Simulation summary

formula  space group  system  method  remark  result
protolysis transition state (MoBr₄ + HN(CH₃)₂ → Mo(N(CH₃)₂)Br₃ + HBr, gas phase)  -  on the triplet surface  ωB97X-D3(BJ)  -  length of the breaking Mo–Br bond 3.87 angstrom; MBO(Mo–Br) for the breaking bond 0.11; length of the breaking H–N bond 1.32 angstrom; MBO(H–N) for the breaking bond 0.33; interatomic distance R(Mo-N) of the incipient bond 1.98 angstrom; Mayer bond order of the incipient Mo···N bond 0.87
ordered Ge₀.₂₅Si₀.₇₅  P4̄m2  Ge-site Ce, chemically ordered alloy  DD-RSH-CAM  -  shortest Ce–Si separation, defect charge +1 2.75 angstrom; distance of the Ce atom from the lattice site, charge +1 1.03 angstrom; shortest Ce–Si separation, defect charge 0 2.80 angstrom; distance of the Ce atom from the lattice site, charge 0 1.05 angstrom; shortest Ce–Si separation, defect charge -1 2.79 angstrom; distance of the Ce atom from the lattice site, charge -1 1.02 angstrom
H_fcc/Ru(0001) at θ_H = 1  -  Cl atom (bonded to Si; one of 2 alike) of intact adsorbed SiCl2, areal coverage of 0.99 per square nanometer  RPBE ΔSCF on r2SCAN+rVV10 geometries  not checked against measurements; a bond of the surface opens  Cl 2p3/2 BE shift (after adding the work function of the surface without adsorbates, reference: Cl attached to Si in SiCl₂ vapor) -2.35 eV
Al(111) clean surface  -  reaction SiH3(NiPr2) → SiH3* + NiPr2* (dissociative adsorption), in-plane supercell area 1.10 nm²  r2SCAN+rVV10  -  difference in zero-point energy between the transition state and the adsorbed state -0.05 eV; ZPE correction to the transition state energy, referenced to the separated reactants -0.06 eV; ZPE contribution to the adsorption energy of the precursor state before reaction -0.02 eV; ZPE correction to the reaction energy, separated reactants → product -0.08 eV
amorphous Si3N4 with 4.3 NH2 and 4.3 NH per nm²  -  etch step (*N)2(*NH)Si(NH2) + HF(g) + NH3(g) → (*N)2SiF(NH2)···*NH2 + NH3(g) (HF adding across the Si-N back bond (to *NH), with NH3 as the proton's relay), at the Si that starts bonded to N at 1.71, N at 1.71, N at 1.81 and N at 1.85 Å, 1.16 nm² cell  r2SCAN+rVV10  not checked against measurements; its edge-sharing tetrahedra may be unusually reactive; one patch of a glass that a learned potential made; one site of one small amorphous model; other bonds change too; the surface is metastable, as it has a lower form  reaction energy ΔE_r (free reactants → free products) -2.92 eV; energy of reaction from infinitely separated reactants to surface-bound products prior to desorption -3.60 eV; desorption energy of the gas-phase product 0.68 eV
inward diffusion of F at the Mo(100) surface  -  1.3 F atoms/nm², from its most stable site on the surface to that up to 2.15 Å deep  RPBE + harmonic transition-state theory on rescaled rev-vdW-DF2 geometries and vibrations  not checked against measurements  decimal logarithm of the rate constant k in reciprocal seconds at 200 °C -49.7; decimal logarithm of the rate constant k in reciprocal seconds at 300 °C -39.0; decimal logarithm of the rate constant k in reciprocal seconds at 400 °C -31.4
amorphous In-Ga-Zn oxide (In:Ga:Zn = 4:1:1)  -  In atom (bonded to 5 O; to 6 O without the defect; 2.18 Å from the defect) at an O vacancy with one H 2.9 Å away (charge -1; as H on metal; the missing O was bonded to 3 In and 1 Zn; the metals nearest to the vacant site are In at 1.9 Å, In at 2.1 Å, Zn at 2.2 Å, In at 2.2 Å and In at 3.6 Å)  r2SCAN  such values missed their lab check, which had only other elements; a learned potential made the glass; it may ionize in a larger cell; metals trap two of the electrons, and in HSE06 such forms are almost never as stable as charge +1  C_Q (e²qQ/h) of ¹¹⁵In 197 MHz; electric field gradient asymmetry parameter 0.66
aqueous oxidation of the Ge-Si bond of GeH2-Si on an edge of a ten-atom cage cut from silicon and capped with H, as on a (100) face, with Si elsewhere (a cluster model of SiGe) by H2O2  -  microsolvated by 3 additional waters, etchant at 1 mol L⁻¹, alternative to the lowest-energy path found, oxidation in a single step  ωB97M-V/C-PCM//B3LYP-D4  this method missed its lab check; ωB97M-V's barriers for Ge and SiGe are far above those from measured etch rates  Gibbs free energy barrier at 25 °C (largest rise from the reactants or any preceding minimum) 160.3 kJ mol⁻¹